trigonal Ag₂InScO₄ (#164) by MACE-MPA-0+D3(BJ) (machine-learned potential) -> lowest q = 0 optical phonon frequency ν_opt (minus sign if imaginary) 25.99 cm-1
monoclinic Tl₂SnZn₂Te₄ (#12) by HSE06 -> lowest q = 0 optical phonon frequency ν_opt (minus sign if imaginary) 24.25 cm-1
tetragonal Ir₅Ni (#123), ε_biax = -1% in the (110) plane by HSE06 -> lowest q = 0 optical phonon frequency ν_opt (minus sign if imaginary) 83.41 cm-1
rhombohedral Pb₄SnS₄Se (#166), ε_biax = -1% in the (0001) plane by GAM -> lowest q = 0 optical phonon frequency ν_opt (minus sign if imaginary) -65.19 cm-1
tetragonal Bi₂O₂Te (bismuth oxytelluride) (#139), uniaxial strain ε = +3% along [001] by PET-MAD-S 1.6 (machine-learned potential) -> lowest q = 0 optical phonon frequency ν_opt (minus sign if imaginary) 18.95 cm-1
trigonal Sm₂O₂S (samarium oxysulfide) (#164) by MACE-MPA-0 (machine-learned potential) -> lowest q = 0 optical phonon frequency ν_opt (minus sign if imaginary) 97.71 cm-1
rhombohedral Ga₄Al₃P₃Sb₄ (#160), +2.25% shear, axes [0001] and [1-100] by SevenNet-l3i5 (machine-learned potential) -> lowest q = 0 optical phonon frequency ν_opt (minus sign if imaginary) 29.91 cm-1
tetragonal MgFePt₂ (#123), +1% biaxial strain parallel to (001), zero out-of-plane strain by GGA-PBEsol -> lowest q = 0 optical phonon frequency ν_opt (minus sign if imaginary) 80.89 cm-1
tetragonal AgCuGa₂Se₄ (#121) by r²SCAN -> lowest q = 0 optical phonon frequency ν_opt (minus sign if imaginary) 46.66 cm-1
monoclinic SnCl₂ (tin(II) chloride) (#12), ε_biax = +2.4% in the (100) plane by r2SCAN+rVV10 -> lowest q = 0 optical phonon frequency ν_opt (minus sign if imaginary) -61.33 cm-1
B2 CoGa, uniaxial strain ε = +2% along [001] by PET-OMAD-S (machine-learned potential) -> lowest q = 0 optical phonon frequency ν_opt (minus sign if imaginary) 234.4 cm-1
hexagonal LaCd₅ (#191) by PET-OMat-S (machine-learned potential) -> lowest q = 0 optical phonon frequency ν_opt (minus sign if imaginary) -30.41 cm-1
Cs4SiGeS6 (Cm) by HSE06 -> lowest q = 0 optical phonon frequency ν_opt (minus sign if imaginary) 30.20 cm-1
monoclinic Li₃PTeSe₃ (#8), +1.5% biaxial strain parallel to (100), zero out-of-plane strain by r²SCAN -> lowest q = 0 optical phonon frequency ν_opt (minus sign if imaginary) 48.36 cm-1, orientationally averaged electronic relative permittivity εr,∞ 5.062, static refractive index n(0) averaged over directions 2.250
tetragonal YRu₂P₂ (#139), +3.38% shear, axes [100] and [001] by PET-OMat-S (machine-learned potential) -> lowest q = 0 optical phonon frequency ν_opt (minus sign if imaginary) 117.8 cm-1
tetragonal MgHgS₂ (#141) by BEEF-vdW -> lowest q = 0 optical phonon frequency ν_opt (minus sign if imaginary) 41.94 cm-1